Calculated properties

[mBEEF] BiZnCaBaAs (Cmc21) (remark: doubtful: it includes the strain energy of another functional's geometry): energy of mixing from BaCaZnBi2 and BaCaZnAs2 in the Cmc21 structure = 24.01 meV/atom